[GGA-PBE] orthorhombic HfZrNb2N4 (space group #25), periodic 1/1 multilayer: DOS within ~0.4 eV of EF = 0.374 states/eV per atom
[GGA-PBEsol] orthorhombic ZrTi2VGe4 (space group #47): DOS within ~0.4 eV of EF = 0.643 states/eV per atom
[WC] monoclinic PtNiGeSi (space group #6): DOS within ~0.4 eV of EF = 0.278 states/eV per atom
[GGA-PBEsol] Ti2AlC MAX phase: DOS within ~0.4 eV of EF = 0.394 states/eV per atom
[MS2] monoclinic ZrTaGe2Si2 (space group #3), periodic 2/2 multilayer: DOS within ~0.4 eV of EF = 0.282 states/eV per atom
[revPBE] tetragonal TiNbRu4Al2 (space group #123), periodic 1/1 multilayer (remark: doubtful: the average over energy may be far from the value at the Fermi level itself, and can even change the other way): DOS within ~0.4 eV of EF = 0.384 states/eV per atom
[r²SCAN] trigonal TiNbCrN3 (space group #164): DOS within ~0.4 eV of EF = 0.339 states/eV per atom, near-EF spin polarization = 13.25 %, maximum local spin moment = 2.367 μ_B
[revPBE] monoclinic PdPtGeSi (space group #4), periodic 2/2 multilayer: DOS within ~0.4 eV of EF = 0.289 states/eV per atom